Simulation summary

We ran r²SCAN+rVV10 on a (01-11) slab of strontium aluminum hydride (SrAl2H2) (P-3m1, no. 164) and found that its surface energy is 0.98 J/m². We ran r²SCAN+rVV10 on the (001) surface of NaIn2Cl3 (Cmmm) and found that its surface energy is 0.20 J/m².